Simulation summary

RP-phase Sr₂TiO₄, biaxially strained (001) film, ε = +0.5%, space group I4/mmm by LDA (remark: not checked against measurements) → E(strained) − E(stress-free) 4.5 meV per formula unit, average in-plane stress (tensile positive) 1.5 GPa